DFT results

Formula & Symmetry & Case & Theory & Remark & Result & measured \\
\hline
MnAl2O4 spinel & - & - & PBEsol & not the ground state & largest atomic spin magnetic moment 4.367 μB & ordered moment = 3.91 μB (cubic, for Mn, 4.2 K) \\
Ba3IrMn2O9 & R3m & -3% biaxial strain in the (0001) plane & PBEsol & - & largest atomic spin magnetic moment 2.180 μB; mean in-plane stress σ∥ (positive = tensile) -8.823 GPa & - \\
Mn2AsPS6 & - & nanosheet, strained +1.5% along both in-plane axes & SCAN & - & largest atomic spin magnetic moment 4.052 μB & - \\
YNiO3 & Pnma & - & PBE+U & - & largest atomic spin magnetic moment 1.390 μB & YNiO3 (monoclinic perovskite, P21/c): ordered moment = 0.7 μB (for Ni, Ni4+ site of charge-disproportionated structure) \\